Computed values

* InN(000-1) with adsorbed H, reaction Ga(C2H5)3(g) + H* → Ga(C2H5)2* + C2H6(g) (exchange with a surface group; the molecule's C atom bonds to the surface group's H atom, and the rest of the molecule stays on the surface) at a surface N atom, H on three top atoms in four, 1.30 nm² cell: transition-state theory on RPBE//r²SCAN+rVV10 (remark: not checked against measurements) common logarithm of the rate constant in s⁻¹ for the adsorbed reactant to cross the barrier at 400 °C 4.4, common logarithm of the rate constant in s⁻¹ for the adsorbed reactant to cross the barrier at 550 °C 6.0
* amorphous SiO2 with 4.1 F per nm², etch step (*O)SiF3 + HF(g) + H2O(g) → *OH + H2O(g) + SiF4(g) (HF breaking the last Si-O back bond, with H2O as the proton's relay; once the site has reacted with 1 HF), at the Si that starts bonded to F at 1.56, F at 1.57, F at 1.57 and O at 1.61 Å, whose 1.61 Å bond breaks, 1.45 nm² cell: transition-state theory on r²SCAN+rVV10 (remark: this method missed its lab check on barriers; one patch of a glass that a learned potential made; one site of one small amorphous model; the products lie above the transition state; the saddle may be that of another motion; the surface is metastable, as it has a lower form) log10 of the rate constant in s⁻¹ for passage from the adsorbed state through the TS at 25 °C 2.2, log10 of the rate constant in s⁻¹ for passage from the adsorbed state through the TS at 250 °C 6.1, log10 of the rate constant in s⁻¹ for passage from the adsorbed state through the TS at 600 °C 8.1
* clean Ta(110), reaction MoCl4* → MoCl3* + Cl* (further dissociation; following MoCl5 → MoCl4* + Cl*; the grafted Mo is bonded to four Ta of the surface), 1.23 nm² cell: transition-state theory on rev-vdW-DF2//r²SCAN+rVV10 (remark: not checked against measurements; a lower path may exist; the starting surface has a lower form) log10 of k in 1/s for the activated step at a temperature of 100 °C 11.7, log10 of k in 1/s for the activated step at a temperature of 200 °C 12.0, log10 of k in 1/s for the activated step at a temperature of 300 °C 12.1, log10 of k in 1/s for the activated step at a temperature of 400 °C 12.2
* otherwise chlorine-terminated Si(001)-2×1 surface, reaction I* + H* → HI(g) (recombinative desorption) at the two atoms of one dimer (Si-I and Si-H), 2.36 nm² cell: transition-state theory on r²SCAN+rVV10 (remark: this method missed its lab check on barriers; the products lie above the transition state; the saddle may be that of another motion) decimal log of the per-second rate constant for surmounting the reaction barrier at 400 °C -4.4, decimal log of the per-second rate constant for surmounting the reaction barrier at 600 °C -0.2, decimal log of the per-second rate constant for surmounting the reaction barrier at 800 °C 2.5, decimal log of the per-second rate constant for surmounting the reaction barrier at 1000 °C 4.3
* clean InSb(110) surface, reaction GaCl3(g) → GaCl2* + Cl* (dissociative adsorption; GaCl2 goes to the Sb atom and Cl to the In atom) at two bonded surface atoms (bare In and bare Sb), 1.80 nm² cell: transition-state theory on rev-vdW-DF2//r²SCAN+rVV10 (remark: r2SCAN+rVV10 missed its lab check on barriers) common logarithm of the rate constant in s⁻¹ for the adsorbed reactant to cross the barrier at 300 °C 5.9, common logarithm of the rate constant in s⁻¹ for the adsorbed reactant to cross the barrier at 400 °C 6.9, common logarithm of the rate constant in s⁻¹ for the adsorbed reactant to cross the barrier at 500 °C 7.7
* H-terminated Ge(001)-(2×1) except at the reaction site, reaction CH3* + H* → CH4(g) (recombinative desorption) at facing atoms of two dimer rows (Ge-CH3 and Sn-H), 2.56 nm² cell: transition-state theory on r²SCAN+rVV10 (remark: this method missed its lab check on barriers) log10 of k in 1/s for the activated step at a temperature of 300 °C -4.4, log10 of k in 1/s for the activated step at a temperature of 400 °C -1.8, log10 of k in 1/s for the activated step at a temperature of 500 °C 0.2
* clean AlN(10-10) surface, reaction Ga(C2H5)3(g) → Ga(C2H5)2* + C2H5* (dissociative adsorption; Ga(C2H5)2 goes to the N atom and C2H5 to the Al atom) at two top atoms that face each other across a trough (bare Al and bare N), 1.23 nm² cell: transition-state theory on HSE06-D3(BJ)//r²SCAN+rVV10 (remark: r2SCAN+rVV10 missed its lab check on barriers; a higher saddle may lie on the way) common logarithm of the rate constant in s⁻¹ for the adsorbed reactant to cross the barrier at 1100 °C 11.2, common logarithm of the rate constant in s⁻¹ for the adsorbed reactant to cross the barrier at 1350 °C 11.5, common logarithm of the rate constant in s⁻¹ for the adsorbed reactant to cross the barrier at 1600 °C 11.8
* hydroxylated α-Al2O3(0001), with 15.3 bridging OH per nm², reaction O-H* + NiCp2 → O-Ni(C5H5)* + CpH (first ligand exchange), 1.37 nm² cell: transition-state theory on ωB97M-V//r²SCAN+rVV10 (remark: r2SCAN+rVV10 missed its lab check on barriers) common logarithm of the rate constant in s⁻¹ for the adsorbed reactant to cross the barrier at 100 °C -12.1, common logarithm of the rate constant in s⁻¹ for the adsorbed reactant to cross the barrier at 200 °C -6.8, common logarithm of the rate constant in s⁻¹ for the adsorbed reactant to cross the barrier at 300 °C -3.3, common logarithm of the rate constant in s⁻¹ for the adsorbed reactant to cross the barrier at 400 °C -0.8